Calculations on the reaction CH3NCH2* → CH3NCH* + H* on N-terminated ε-TaN(10-11) with optB88-vdW//rev-vdW-DF2 (remark: the same calculation in rev-vdW-DF2 missed its lab check) yield an activation energy from the adsorbed reactant of 0.47 eV and an E_TS − E(gas-phase reactant) of -2.79 eV.

With optB88-vdW//rev-vdW-DF2, we obtain for the reaction Ni(Me-amd)2* → Ni(Me-amd)* + Me-amd* on Al/Ni-terminated NiAl(110) (Me-amd: N,N'-dimethylacetamidinate) (remark: the same calculation in rev-vdW-DF2 missed its lab check; the saddle has no imaginary mode on a rigid slab) an activation energy from the adsorbed reactant of 0.39 eV and an E_TS − E(gas-phase reactant) of -3.12 eV.

Calculations on the reaction Al(N(CH3)2)2(Cp)* → Al(N(CH3)2)2* + (Cp)* on Al-terminated Al3Ta(110) with rev-vdW-DF2 (remark: this method missed its lab check; the barrier may be too low, as DFT didn't follow the whole path) yield an activation energy from the adsorbed reactant of 1.08 eV and an E_TS − E(gas-phase reactant) of -2.00 eV.

With rev-vdW-DF2, we obtain for the reaction SiH* → H* + Si* on Mo(111) (remark: this method missed its lab check) an activation energy from the adsorbed reactant of 0.15 eV.

Calculations on the surface reaction BOC(CH3)(CHC(CH3)(O))(ads) → acac(ads) + B(ads) on Rh(111) (acac: acetylacetonate) with optB88-vdW//rev-vdW-DF2 (remark: the same calculation in rev-vdW-DF2 missed its lab check; a much lower path may exist) yield an activation energy from the adsorbed reactant of 1.55 eV.

Calculations on the decomposition of surface-bound SiClCH3 to surface-bound SiCH3 and chlorine adatom on Ir(111) with r2SCAN+rVV10//rev-vdW-DF2 (remark: the same calculation in rev-vdW-DF2 missed its lab check) yield an activation energy from the adsorbed reactant of 0.16 eV.

Calculations on the surface reaction CoH(ads) → Co(ads) + H(ads) on Co(0001) with rev-vdW-DF2 (remark: this method missed its lab check; the saddle is mainly another motion than the bond's breaking) yield an activation energy from the adsorbed reactant of 0.05 eV.

With rev-vdW-DF2, we obtain for the elementary step CH3CH* + * → CH2CH* + H* on Mo3Si(110) with Si termination (remark: this method missed its lab check) an activation energy from the adsorbed reactant of 0.53 eV.

With r2SCAN+rVV10//rev-vdW-DF2, we obtain for the decomposition of surface-bound CH2C(CH)C(CH2)O to surface-bound CH2C(C)C(CH2)O and hydrogen adatom on Ru(10-11) (remark: the same calculation in rev-vdW-DF2 missed its lab check) an activation energy from the adsorbed reactant of 0.52 eV.

With optB88-vdW//rev-vdW-DF2, we obtain for the decomposition SiH2F2* → SiH2F* + F* over Si-terminated IrSi(011), indexed with b < a < c (remark: the same calculation in rev-vdW-DF2 missed its lab check; the path may rise further; only an estimate, as no saddle converged) an activation energy from the adsorbed reactant of 0.61 eV and an E_TS − E(gas-phase reactant) of 0.28 eV.

With r2SCAN+rVV10//rev-vdW-DF2, we obtain for splitting of CHNH* into CH* + NH* on the mixed cobalt/silicon-terminated CoSi(100) surface (remark: the same calculation in rev-vdW-DF2 missed its lab check; the energy of spin polarization is rev-vdW-DF2's; the slab's lower magnetic state isn't used) an activation energy from the adsorbed reactant of 1.27 eV.

With optB88-vdW//rev-vdW-DF2, we obtain for RuH_ads → Ru_ads + H_ads on RuAl(100), Al-terminated (remark: the same calculation in rev-vdW-DF2 missed its lab check) an activation energy from the adsorbed reactant of 0.75 eV.

With rev-vdW-DF2, we obtain for the reaction Ru(CH3C(CH2)C(CH2)CH2)* → Ru* + CH3C(CH2)C(CH2)CH2* on Ru/Si-terminated CsCl-type RuSi(110) (remark: this method missed its lab check; a much lower path may exist; DFT didn't follow the whole path) an activation energy from the adsorbed reactant of 2.87 eV.

Calculations on the decomposition SiFI3* → SiI3* + F* over MnP-structured RhSi (011), Si termination, axes b < a < c with RPBE//rev-vdW-DF2 (remark: the path may rise further; only an estimate, as no saddle converged; a reactant or product has no intact minimum; further bonds break past the saddle; the reactant is unbound in this method, so this means little) yield an activation energy from the adsorbed reactant of 0.47 eV.

Calculations on the reaction CH3CH2CH3* → CH3CH2CH2* + H* on Ni/Si-terminated NiSi(010) (axes b < a < c) with r2SCAN+rVV10//rev-vdW-DF2 (remark: the same calculation in rev-vdW-DF2 missed its lab check) yield an activation energy from the adsorbed reactant of 1.29 eV and an E_TS − E(gas-phase reactant) of 0.93 eV.

With RPBE//rev-vdW-DF2, we obtain for the reaction C2H6* → C2H5* + H* on Si-terminated C49-TiSi2(021) (axes a < c < b) an activation energy from the adsorbed reactant of 1.80 eV and an E_TS − E(gas-phase reactant) of 1.90 eV.